Q: What does r2SCAN+rVV10 give for Y5Ir2Pb in I4/mcm?
A: The density is 8.46 g/cm³ and the cohesive energy is 5.76 eV/atom.

Task: estimate the GGA-PBEsol result for AcCa2HF6 in Imm2.
Answer: density 5.35 g/cm³

As measured, BaIF (P4/nmm) has a density of 5.45 g/cm³ (Eu-doped).
Task: estimate the r²SCAN result for PbFCl-type barium fluoroiodide.
Answer: density 5.34 g/cm³, energy above competing phases -65 meV/atom and cohesive energy 4.59 eV/atom

Task: estimate the r²SCAN result for KLiZnO2 in P3m1.
Answer: density 3.80 g/cm³, energy above competing phases 47 meV/atom and cohesive energy 3.58 eV/atom

Task: estimate the r²SCAN result for the tantalum cobalt boride TaCoB2 in Pnma.
Answer: density 11.56 g/cm³, energy above competing phases 18 meV/atom, cohesive energy 6.88 eV/atom and states at Fermi level 0.33 per eV per atom

In the lab, AlF3 (R-3c) shows a density of 3.07 g/cm³ (288 to 298 K) and a cohesive energy of 510 kcal/mol (298 K).
Task: estimate the r²SCAN result for alpha-aluminium fluoride.
Answer: density 3.25 g/cm³, energy above competing phases -3834 meV/atom and cohesive energy 5.43 eV/atom

Q: What does GGA-PBEsol give for LiHf2Rh3 intermetallic in P-3m1?
A: The density is 12.05 g/cm³ and the states at Fermi level is 0.30 per eV per atom.

Task: estimate the r²SCAN result for RbH4Cl5 in I-4.
Answer: density 1.88 g/cm³, energy above competing phases 14 meV/atom and cohesive energy 2.58 eV/atom

Task: estimate the r²SCAN result for Li2NiAl intermetallic in F-43m.
Answer: density 3.25 g/cm³, energy above competing phases 145 meV/atom, cohesive energy 3.04 eV/atom and states at Fermi level 0.43 per eV per atom

Experiment gives NaN3 (R-3m) a density of 1.846 g/cm³ (F5_1, trigonal).
Task: estimate the r²SCAN result for NaN3 in R-3m.
Answer: density 1.88 g/cm³, energy above competing phases -18 meV/atom and cohesive energy 3.99 eV/atom

In experiments on RuAsP (loellingite, Pnnm), the density is 7.41 g/cm³ (298 K).
Task: estimate the vdW-DF3-opt2 result for RuAsP in Pmn21.
Answer: density 7.28 g/cm³

Q: What does r²SCAN give for the strontium indium phosphide SrIn2P2 in P63/mmc?
A: The density is 4.77 g/cm³, the energy above competing phases is -72 meV/atom and the cohesive energy is 3.46 eV/atom.